DFT results

crystal; space group; system; theory; remark; result; measured
tantalum tungsten sulfide TaWS₄; P6̄m2; (0001) plane strained biaxially by +1.5%; rev-vdW-DF2; -; "electronic density of states near the Fermi level (within about 0.2 eV) 0.423 states/eV per atom; E_strained − E_unstrained 6.835 meV/atom; mean in-plane stress (negative in compression) 3.881 GPa"; -
bcc gold; -; -; DFT (r2SCAN); -; "electronic density of states near the Fermi level (within about 0.2 eV) 0.270 states/eV per atom; Fermi-surface average of v_F 14.74 10⁵ m/s"; -
cobalt palladium silicide CoPdSi₂; P2₁; (001) plane strained biaxially by -4.5%; DFT (PBE); -; electronic density of states near the Fermi level (within about 0.2 eV) 0.398 states/eV per atom; -
NbTa₅IrPt intermetallic; Pmm2; lattice parameters set to NbMo₅IrPt values; revPBE; -; electronic density of states near the Fermi level (within about 0.2 eV) 0.663 states/eV per atom; -
iridium platinum silicide IrPt₃Si₄; Pm; (010) plane strained biaxially by -2.4%; SCAN; -; electronic density of states near the Fermi level (within about 0.2 eV) 0.198 states/eV per atom; -
Bi2Pd; I4/mmm; -; r2SCAN+D3(BJ); -; "electronic density of states near the Fermi level (within about 0.2 eV) 0.413 states/eV per atom; Fermi-surface average of v_F 8.671 10⁵ m/s; relative energy vs. the C2/m polymorph 41.63 meV/atom"; -
Ti2CrN3; P-3m1; +4.5% shear strain between [1-100] and [0001]; SCAN; -; "electronic density of states near the Fermi level (within about 0.2 eV) 0.358 states/eV per atom; electron spin polarization in an energy window around E_F -1.08 %; highest spin moment of any atom 2.621 μB"; -
hafnium tungsten silicide HfW₃Si₄; Pmm2; -; DFT (PBE); -; electronic density of states near the Fermi level (within about 0.2 eV) 0.410 states/eV per atom; -
CaIn₂ intermetallic; P6₃/mmc; (101̄0) plane strained biaxially by +1.5%; DFT (PBE); -; electronic density of states near the Fermi level (within about 0.2 eV) 0.169 states/eV per atom; -
Sc₂PCl; Fmmm; at a pressure of 3 GPa; LDA (VWN); -; electronic density of states near the Fermi level (within about 0.2 eV) 0.690 states/eV per atom; -
rock-salt VC; Fm-3m; at 12 GPa; DFT (r2SCAN); -; "electronic density of states near the Fermi level (within about 0.2 eV) 0.519 states/eV per atom; Fermi-surface average of v_F 5.019 10⁵ m/s"; -
A15 Zr3Au; Pm-3n; -; LDA (VWN); -; electronic density of states near the Fermi level (within about 0.2 eV) 1.056 states/eV per atom; -
Ti₄IrNi₃ intermetallic; P4/mmm; -; WC; -; electronic density of states near the Fermi level (within about 0.2 eV) 1.267 states/eV per atom; -
AlB2-type HfB2; P6/mmm; -; PBE+U; -; electronic density of states near the Fermi level (within about 0.2 eV) 0.100 states/eV per atom; -
L12 Fe₃Pt; -; -; DFT (PBEsol); -; "electronic density of states near the Fermi level (within about 0.2 eV) 1.166 states/eV per atom; electron spin polarization in an energy window around E_F -32.23 %; Voigt–Reuss–Hill shear modulus 63.61 GPa; modulus of elasticity (Hill average) 170.8 GPa; elastic modulus C11 219.8 GPa; elastic modulus C12 161.5 GPa"; -
Be3GaPBi2; P-6m2; -; DFT (PBE); -; electronic density of states near the Fermi level (within about 0.2 eV) 0.262 states/eV per atom; -
PtAuSn₈ intermetallic; C222; -; DFT (PBE); doubtful; electronic density of states near the Fermi level (within about 0.2 eV) 0.441 states/eV per atom; -
scandium indium boride ScIn₃B₃; R3m; (0001) plane strained biaxially by +3%; revPBE; -; electronic density of states near the Fermi level (within about 0.2 eV) 0.384 states/eV per atom; -
WVAs2Cl2; P-6m2; at 2 GPa; DFT (PBE); -; electronic density of states near the Fermi level (within about 0.2 eV) 0.597 states/eV per atom; -
Ta; Im-3m; -; DFT (PBEsol); -; "electronic density of states near the Fermi level (within about 0.2 eV) 1.354 states/eV per atom; Fermi-surface average of v_F 5.890 10⁵ m/s; direction-averaged Drude plasma frequency 8.748 eV; ρ × λ (directional average) 4.274 10⁻¹⁶ Ω m²"; plasma energy = 6.2 eV
nickel bismuth bromide Ni₂BiBr; P4̄m2; -; DFT (r2SCAN); -; "electronic density of states near the Fermi level (within about 0.2 eV) 0.387 states/eV per atom; Fermi-surface average of v_F 1.555 10⁵ m/s"; -
Nb2S3Se; -; sheet; DFT (PBEsol); -; electronic density of states near the Fermi level (within about 0.2 eV) 0.812 states/eV per atom; -
PdAu; Pm-3m; -; DFT (r2SCAN); -; electronic density of states near the Fermi level (within about 0.2 eV) 0.601 states/eV per atom; -
cesium gold indium bromide Cs₂AuInBr₆; P4/mmm; -; DFT (r2SCAN); -; electronic density of states near the Fermi level (within about 0.2 eV) 0.090 states/eV per atom; -
TaSi₄C₅; P3m1; -; GFN1-xTB (tight binding); -; "electronic density of states near the Fermi level (within about 0.2 eV) 0.363 states/eV per atom; Voigt–Reuss–Hill shear modulus 87.43 GPa; modulus of elasticity (Hill average) 226.4 GPa; elastic modulus C11 328.3 GPa; elastic modulus C12 123.3 GPa; elastic modulus C13 93.68 GPa"; -
platinum; -; -; DFT (PBE); -; "electronic density of states near the Fermi level (within about 0.2 eV) 1.887 states/eV per atom; Fermi-surface average of v_F 4.044 10⁵ m/s; Voigt–Reuss–Hill shear modulus 56.06 GPa; modulus of elasticity (Hill average) 156.5 GPa; elastic modulus C11 308.8 GPa; elastic modulus C12 220.8 GPa"; shear modulus = 61 GPa (polycrystal, 291 K, pure, cast), Young's modulus = 173 GPa (fcc), C11 = 346 GPa (single crystal), C12 = 251 GPa (fcc)
ZrMoSiGe; Pmmm; -; DFT (PBEsol); doubtful: it relaxed to a cell whose proportions differ from the given one's by over 8%; "electronic density of states near the Fermi level (within about 0.2 eV) 0.546 states/eV per atom; Fermi-surface average of v_F 5.497 10⁵ m/s"; -
CaCu5-type lanthanum pentanickel; -; -; DFT (PBEsol); -; "electronic density of states near the Fermi level (within about 0.2 eV) 1.061 states/eV per atom; electron spin polarization in an energy window around E_F -21.23 %; highest spin moment of any atom 0.336 μB"; -
bcc cesium; -; [001] axis strained uniaxially by -2.4%; DFT (PBEsol); -; "electronic density of states near the Fermi level (within about 0.2 eV) 1.280 states/eV per atom; Fermi-surface average of v_F 5.323 10⁵ m/s"; -
AgIn intermetallic; P3m1; -; DFT (LDA); doubtful; electronic density of states near the Fermi level (within about 0.2 eV) 0.329 states/eV per atom; -
copper tin oxide CuSn₃O₄; P4mm; under biaxial strain of +1.6% in the (001) plane, other dimensions fixed; r2SCAN+D3(BJ); -; "electronic density of states near the Fermi level (within about 0.2 eV) 0.209 states/eV per atom; E_strained − E_unstrained 5.448 meV/atom; mean in-plane stress (negative in compression) 3.550 GPa"; -
HfTiSe2Te2; -; sheet; DFT (r2SCAN); doubtful; electronic density of states near the Fermi level (within about 0.2 eV) 0.225 states/eV per atom; -